r²SCAN + SOC predicts that the Fe-Ni-Cu compound Fe₂Ni₈Cu [#12] has an orbital moment μL of Fe for b-axis magnetisation of 0.053 Bohr magnetons, an orbital magnetic moment of iron with spins along [3 0 1̄] of 0.055 Bohr magnetons and an orbital magnetic moment of copper with spins along [3 0 1̄] of 0.007 Bohr magnetons.
r²SCAN+rVV10 with HSE06 band edges gives the Bi₂Te₂S/germanium monohydride vdW heterojunction (remark: unreliable, as it has next to no gap; this method failed a lab check: barrier for holes) a valence-band edge of GeH above that of Bi₂Te₂S of 0.463 eV.